Calculated properties

| Formula | Space group | Case | Functional | Remark | On-site force constant of Te (softest direction) [eV/Å²] | On-site force constant of Te (intermediate direction) [eV/Å²] | On-site force constant of Te (stiffest direction) [eV/Å²] |
|---|---|---|---|---|---|---|---|
| 4H-SiC | P63mc | Te_C, 4H polytype, quasicubic carbon site, +2 charge state | HSE | from a small supercell, whose images affect the defect strongly | 25.9 | 25.9 | 26.3 |